Within r²SCAN, a neutral nitrogen-site vacancy (V_N) in Al₄As₄GaN (No. 8) (calculated in a cell of 50 atoms) is found to have an average outward movement of the atoms coordinating the defect site of 0.124 Å and a largest atomic shift in the host crystal of 0.496 Å.
Within r²SCAN, a neutral iridium-site vacancy (V_Ir) (site 2 of 7) in Fe₃Ir₁₃ (No. 38) (calculated in a cell of 32 atoms) is found to have an average outward movement of the atoms coordinating the defect site of -0.020 Å and a largest atomic shift in the host crystal of 0.049 Å.
Within r²SCAN, a neutral O vacancy in SnGeSiO6 (P312) (27-atom cell) is found to have an average outward movement of the atoms coordinating the defect site of -0.079 Å and a largest atomic shift in the host crystal of 0.368 Å.
A neutral magnesium-site vacancy (V_Mg) in BaMg₂PtSi (No. 107) (calculated in a cell of 25 atoms) was studied in r²SCAN, where its average outward movement of the atoms coordinating the defect site equals 0.126 Å and its largest atomic shift in the host crystal equals 0.214 Å.
A neutral sulfur-site vacancy (V_S) (site 2 of 2) in La₂S₃ (No. 12) (calculated in a cell of 30 atoms) was studied in r²SCAN, where its average outward movement of the atoms coordinating the defect site equals 0.067 Å and its largest atomic shift in the host crystal equals 0.228 Å.
A neutral Ti vacancy in Ti6N (P-31m) (28-atom cell) was studied in r²SCAN, where its average outward movement of the atoms coordinating the defect site equals 0.099 Å and its largest atomic shift in the host crystal equals 0.107 Å.
Within r²SCAN, a neutral Si vacancy (next to 5 Nb, 3 Si and 2 Ta) in Ta2Nb4Si5 (C2/c) (44-atom cell) is found to have an average outward movement of the atoms coordinating the defect site of -0.027 Å and a largest atomic shift in the host crystal of 0.192 Å.
A neutral Cd-on-Zn antisite (site 1 of 2) in CdHg3Zn2S6 (Cm) (36-atom cell) was studied in PBEsol, where its average outward movement of the atoms coordinating the defect site equals 0.157 Å and its largest atomic shift in the host crystal equals 0.164 Å.
A neutral calcium-site vacancy (V_Ca) in CaGePd₂Si (No. 129) (calculated in a cell of 30 atoms) was studied in r²SCAN, where its average outward movement of the atoms coordinating the defect site equals -0.018 Å and its largest atomic shift in the host crystal equals 0.042 Å.
A neutral magnesium-site vacancy (V_Mg) in Mg₄Pd₂Sr (No. 136) (calculated in a cell of 28 atoms) was studied in r²SCAN, where its average outward movement of the atoms coordinating the defect site equals -0.027 Å and its largest atomic shift in the host crystal equals 0.223 Å.
A neutral Se vacancy (site 5 of 5) in NbW3S3Se5 (Cm) (24-atom cell) was studied in r2SCAN+D3(BJ), where its average outward movement of the atoms coordinating the defect site equals -0.151 Å and its largest atomic shift in the host crystal equals 0.254 Å.
Within r²SCAN, a neutral Mo-on-Cr antisite in MoCr2 (Fd-3m) (24-atom cell) is found to have an average outward movement of the atoms coordinating the defect site of 0.085 Å and a largest atomic shift in the host crystal of 0.090 Å.
A neutral N vacancy (site 2 of 6) in Sc3In2AlN6 (Pm) (48-atom cell) was studied in r²SCAN, where its average outward movement of the atoms coordinating the defect site equals 0.070 Å and its largest atomic shift in the host crystal equals 0.355 Å.
A neutral gallium-site vacancy (V_Ga) (site 1 of 3) in Ga₅InP₆ (No. 115) (calculated in a cell of 24 atoms) was studied in r²SCAN, where its average outward movement of the atoms coordinating the defect site equals -0.039 Å and its largest atomic shift in the host crystal equals 0.085 Å.
Neutral antisite zinc on the yttrium sublattice (Zn_Y) (next to 6 Ga and 1 Zn) in Ga₃Y₄Zn (No. 25) (calculated in a cell of 32 atoms) was studied in r²SCAN, where its average outward movement of the atoms coordinating the defect site equals -0.002 Å and its largest atomic shift in the host crystal equals 0.070 Å.
A neutral Y vacancy in YScN2 (R-3m) (28-atom cell) was studied in r²SCAN, where its average outward movement of the atoms coordinating the defect site equals 0.159 Å and its largest atomic shift in the host crystal equals 0.161 Å.